Computed values

P substituting for Si, plus added H, near the interface of the HfO2/SiO2 stack on Si0.75Ge0.25(001) strained to Si, depth 7.3 Å in Si0.75Ge0.25 from interface 1, upper Si0.75Ge0.25(001)/SiO2 interface
functional: HSE06
remark: one site in one model; the passivant doesn't stay bonded at the defect; not checked against measurements
H binding energy (positive if bound) relative to interstitial H 6.6 Å into Si0.75Ge0.25, Fermi level at the Si0.75Ge0.25 VBM: -0.33 eV